| Crystal | Space group | Case | experiment | Method | Remark | Result |
|---|---|---|---|---|---|---|
| Al₄GeAs₄O₁₈ | No. 35 | - | - | GW (G0W0 from r2SCAN) | - | calculated E_gap 4.0 eV |
| LiBaAl₄O₆N | No. 186 | - | - | r²SCAN | - | mean atomic volume 12 Å^3/atom |
| Ni2B | I4/mcm | - | formation enthalpy = -63.8 kJ/mol, or -0.22 eV/atom (tetragonal, 298 K) | r2SCAN+rVV10 | - | ΔHf -0.3 eV per atom |
| Al₂W₃O₁₂ (aluminum tungstate) | No. 60 | - | - | r²SCAN | - | mean atomic volume 15 Å^3/atom |
| SrInSiH | No. 164 | (01-12)-oriented surface | - | r2SCAN+rVV10 | may be polar | surface energy σ 0.8 J m-2 |
| SiO2: α-quartz with 2 O removed, structure 369bde | - | - | - | r²SCAN | - | energy change from the start -0.10 eV |
| YbPd₂Pb | No. 225 | - | - | r2SCAN+rVV10 | - | mass density 12.67 g cm⁻³; ΔE vs. competing phases -3 meV atom⁻¹; cohesive energy 4.23 eV per atom; D(EF) 1.50 per eV per atom |
| Ca2IrH5 | I4mm | - | - | r²SCAN | - | magnetic moment per atom 0.0 Bohr magnetons per atom |
| Rh₂O₃ (rhodium sesquioxide) | No. 167 | (01-12)-oriented surface | - | r²SCAN | - | surface energy σ 1.6 J m-2 |
| Sr₃O(CO₄) | No. 62 | non-spin-polarized | - | r²SCAN | - | mass density 4.84 g cm⁻³; cohesive energy 5.64 eV per atom |
| rhodium on the (110) surface of silicon | - | - | Rh on Si: Schottky barrier for electrons = 0.72 eV (300 K, n-type) | LDA | - | Schottky barrier height for electrons 0.896 eV; log₁₀ of the areal density of midgap states 14.53 per eV and cm²; work of separation 6.70 J m-2 |
| BaCa₄Te₅ | No. 194 | - | - | HSE | - | calculated minimum vertical gap between the valence and conduction bands 3.05 eV |
| NV⁻ in diamond with cap Ge+Ge at (+1, +1, 0)% strain, 0.57% ¹³C | - | - | - | r2SCAN hyperfine tensors in a cluster-correlation expansion | - | T2* 3.27 µs; spin-echo coherence time 1.70 ms |
| NaTlO₂ | No. 166 | - | - | HSE | - | calculated minimum vertical gap between the valence and conduction bands 1.95 eV |
| monoclinic scandium oxyfluoride | - | (100)-oriented surface | - | r²SCAN | - | ionization energy 7.7 eV |
| YAuSn | P63mc | (10-13) surface | - | r2SCAN+rVV10 | - | surface energy σ 1.4 J m-2 |